DFT results

formula	symmetry	case	functional	remark	result
Mn2ZnAu3	Cmmm, no. 65	-	MGGAC	-	mean density of states in a window of roughly ±0.4 eV centred on EF 0.383 states/eV per atom; highest spin moment of any atom 4.175 μ_B
Cd2InSn	P21/m	-	rMS-RPBEl	-	mean density of states in a window of roughly ±0.4 eV centred on EF 0.416 states/eV per atom
Zn5Ir6Al	Immm, no. 71	uniaxially strained by -1% along [100]	vdW-DF	-	mean density of states in a window of roughly ±0.4 eV centred on EF 0.691 states/eV per atom
NbSTe	Cm	at 6 GPa	r²SCAN	doubtful: the average over energy may be far from the value at the Fermi level itself, and can even change the other way	mean density of states in a window of roughly ±0.4 eV centred on EF 0.609 states/eV per atom
LaOs4As12	Im-3	-1.6% uniaxial strain along [111]	GGA-PBEsol	-	mean density of states in a window of roughly ±0.4 eV centred on EF 0.554 states/eV per atom; E(ε) − E(0) 2.855 meV atom⁻¹; uniaxial stress (tension positive) -3.145 GPa
ScCo2C	P6222	at 10 GPa	GGA-PBEsol	-	mean density of states in a window of roughly ±0.4 eV centred on EF 0.815 states/eV per atom
ordered PtSSe0.5Te0.5	P1, no. 1	Cm-ordered, unlike-pair fraction 46%	HSE	-	mean density of states in a window of roughly ±0.4 eV centred on EF 0.174 states/eV per atom
TaNbSe	P4mm	P4mm order with 27% unlike pairs	r²SCAN+D3(BJ)	-	mean density of states in a window of roughly ±0.4 eV centred on EF 0.545 states/eV per atom; energy difference ΔE with respect to the P4mm arrangement having 54% dissimilar-atom pairs 1.571 meV atom⁻¹
MoCu3S4	Ima2	-	r²SCAN	-	mean density of states in a window of roughly ±0.4 eV centred on EF 0.380 states/eV per atom; total-energy difference E − E(ordered P-43m) 128.6 meV atom⁻¹
V12Sn2SiGe	Fm-3	on the lattice of V12Mo2SiGe	r²SCAN	-	mean density of states in a window of roughly ±0.4 eV centred on EF 1.137 states/eV per atom
MoCu3RuNi3	Aem2	-	HSE	-	mean density of states in a window of roughly ±0.4 eV centred on EF 0.593 states/eV per atom
Y6AsP4Bi	C2/m, no. 12	-	SCAN	-	mean density of states in a window of roughly ±0.4 eV centred on EF 0.116 states/eV per atom
W6Os7	R-3m, no. 166	-	TASK	-	mean density of states in a window of roughly ±0.4 eV centred on EF 0.756 states/eV per atom
ordered Hf0.5Zr0.5Ta0.5Nb0.5Sn	C2, no. 5	-	r²SCAN	-	mean density of states in a window of roughly ±0.4 eV centred on EF 0.516 states/eV per atom
Hf6MnAsP	P-6	spins alternating (10-11) planes	GGA-PBEsol	-	mean density of states in a window of roughly ±0.4 eV centred on EF 0.818 states/eV per atom
Nb6Pt7	R-3m, no. 166	-	HSE	-	mean density of states in a window of roughly ±0.4 eV centred on EF 0.676 states/eV per atom
CsCl-type CoSi	-	FM spin arrangement	DFT-LDA	-	mean density of states in a window of roughly ±0.4 eV centred on EF 0.700 states/eV per atom; spin polarisation in the vicinity of the Fermi level -35.69 %; highest spin moment of any atom 0.504 μ_B
Cu6ZnO8	Fm-3m, no. 225	uniaxially strained by -1.5% along [111]	r²SCAN	-	mean density of states in a window of roughly ±0.4 eV centred on EF 0.457 states/eV per atom; E(ε) − E(0) 0.886 meV atom⁻¹; uniaxial stress (tension positive) -1.267 GPa
Sn5Se7	C2/m, no. 12	-	r²SCAN	doubtful: the average over energy may be far from the value at the Fermi level itself, and can even change the other way	mean density of states in a window of roughly ±0.4 eV centred on EF 0.232 states/eV per atom
Nb4Co3Ni3Ti2	Pm	-	r²SCAN	-	mean density of states in a window of roughly ±0.4 eV centred on EF 1.175 states/eV per atom
Co3Ni3GeSi5	Pmm2, no. 25	-	TASK	-	mean density of states in a window of roughly ±0.4 eV centred on EF 0.291 states/eV per atom; spin polarisation in the vicinity of the Fermi level -28.76 %; highest spin moment of any atom 0.625 μ_B
ordered ZrS0.5Se1.25Te0.25	P3m1, no. 156	+0.75% equibiaxial strain in (0001)	rev-vdW-DF2	-	mean density of states in a window of roughly ±0.4 eV centred on EF 0.234 states/eV per atom; E(ε) − E(0) 0.889 meV atom⁻¹; avg. in-plane stress (+ = tension) 0.837 GPa
Ba2SrCu3As3	R32, no. 155	R32-ordered, unlike-pair fraction 58%	GGA-PBEsol	-	mean density of states in a window of roughly ±0.4 eV centred on EF 0.298 states/eV per atom; energy difference ΔE with respect to the R32 arrangement having 67% dissimilar-atom pairs -1.409 meV atom⁻¹
W3FeCo4	I4/mmm, no. 139	lattice fixed to that of Cr3FeCo4	r²SCAN	-	mean density of states in a window of roughly ±0.4 eV centred on EF 0.808 states/eV per atom
Ti2Nb4Ni9	Cm, no. 8	-	HSE12s	-	mean density of states in a window of roughly ±0.4 eV centred on EF 0.670 states/eV per atom
CsNiO2	Cmcm, no. 63	AFM stacking of FM (001) layers	GGA-PBEsol	-	mean density of states in a window of roughly ±0.4 eV centred on EF 0.652 states/eV per atom; highest spin moment of any atom 0.000 μ_B; total energy relative to the FM-initialised calculation 41.90 meV per Ni atom
Mn3NbCd8	P3m1, no. 156	at p = 10 GPa	GGA-PBEsol	-	mean density of states in a window of roughly ±0.4 eV centred on EF 0.579 states/eV per atom; spin polarisation in the vicinity of the Fermi level -31.70 %; highest spin moment of any atom 3.666 μ_B
Au9Li2Cu	Cmmm, no. 65	-	r²SCAN	-	mean density of states in a window of roughly ±0.4 eV centred on EF 0.258 states/eV per atom
BaV3O8	C2/m	+2% biaxial strain in the (001) plane, other dimensions held	r²SCAN	-	mean density of states in a window of roughly ±0.4 eV centred on EF 0.163 states/eV per atom; spin polarisation in the vicinity of the Fermi level 98.23 %; highest spin moment of any atom 0.911 μ_B; E(ε) − E(0) 5.285 meV atom⁻¹; avg. in-plane stress (+ = tension) 3.095 GPa
Fe13Ni	Amm2, no. 38	-1.5% equibiaxial strain in (100)	r²SCAN	doubtful: it relaxed to a cell whose proportions differ from the given one's by over 8%	mean density of states in a window of roughly ±0.4 eV centred on EF 0.731 states/eV per atom; spin polarisation in the vicinity of the Fermi level -64.42 %; highest spin moment of any atom 2.894 μ_B; E(ε) − E(0) 6.788 meV atom⁻¹; avg. in-plane stress (+ = tension) -6.069 GPa
Ti2TaMoGeSi	Pm, no. 6	+3.6% [001]/[010] shear strain	MS0	-	mean density of states in a window of roughly ±0.4 eV centred on EF 0.643 states/eV per atom
ZrVO4	P2/c, no. 13	NSP calculation	HLE17	-	mean density of states in a window of roughly ±0.4 eV centred on EF 0.583 states/eV per atom